| Formula | Symmetry | Case | lab value | Theory | Result |
|---|---|---|---|---|---|
| TbCu4Ag | F-43m | - | - | r²SCAN | calculated density 9.74 g/cm3; energy above the convex hull of competing phases -37 meV/atom; total DOS at the Fermi energy 0.54 per eV per atom |
| LaCrO3 | No. 62 | (121) surface plane | - | the study of adsorption in HSE06+D4 (starting from r2SCAN's structures) | energy of adsorption of OH from the D4-corrected HSE06 hybrid functional -0.33 eV |
| Tc$_5$Si$_3$ (100) | I4/mcm | - | - | PBEsol | electron work function 4.58 eV |
| Rb$_2$SrBr$_4$ | Pbam | - | - | r2SCAN+rVV10 | net spin moment 0.00 Bohr magnetons per atom |
| L12 HfAl$_3$ | - | $\mathrm{Li_{i}}$ center | - | r²SCAN | binding energy of a single interstitial Li atom -1.89 eV; intercalation voltage for one added Li atom -1.89 V; lattice volume expansion due to a single lithium interstitial 12.4 Å3; change in total magnetic moment of the cell on adding one Li atom 0.00 μ_B |
| ScAgIn$_2$ | P4/mmm | - | - | PBEsol | modulus of rigidity 39 GPa; modulus of elasticity in tension 100 GPa |
| GdIrIn | P$\bar{6}$2m | - | - | r2SCAN+rVV10 | volume per atom 21.2 Å³ per atom |
| Zn$_3$BeS$_4$ | R3m | - | - | the study of doping limits (r2SCAN+rVV10, against HSE06's band edges) | E$_{CBM}$ − E$_{pin}$ for n-type doping 1.00 eV; p-type doping limit relative to the valence band maximum -0.38 eV |
| MnAgF6 | P-1, no. 2 | - | - | r2SCAN+U | elongation of the equilibrium crystal shape 1.19; equilibrium morphology flatness 1.51; Wulff area ratio A$_{hkl}$/A$_{total}$ for the dominant form 44 %; mean specific surface energy of the Wulff polyhedron 0.26 J/m2; formation energy E$_f$ of 5 nm NPs -2.047 eV atom⁻¹; sphericity of the Wulff shape 0.791 |
| BiMgS$_2$Br | C2/m | neutral $\mathrm{Va_{Bi}}$ center, under bismuth-rich conditions | - | r²SCAN | formation energy 3.53 eV |
| Li2Cu3Zn | R-3m | - | - | r²SCAN | modulus of rigidity 39 GPa; modulus of elasticity in tension 101 GPa |
| Ni$_3$Si$_2$ | Cmcm | compare: mixture | Ni3Si2 (orthorhombic, Cmc21): formation enthalpy = -224 kJ/mol (298 K) | PBEsol | PBEsol equilibrium volume 11.08 Å³ per atom; energy of formation ΔE$_f$ (GGA-PBEsol) -0.608 eV atom⁻¹ |
| ThCo3Si2 | P6/mmm | (11-21) surface | - | r²SCAN | specific surface energy 1.75 J/m2 |
| Cu16ScIn7O32 | C2 | - | - | r2SCAN+U | ΔH$_f$ -1.22 eV atom⁻¹ |
| Cu$_2$GeSe$_2$S | Imm2 | - | - | r2SCAN+rVV10 | bulk modulus B 75 GPa |
| CsSbTeO$_6$ (011) | Imma | - | - | r²SCAN | specific surface energy 0.95 J/m2 |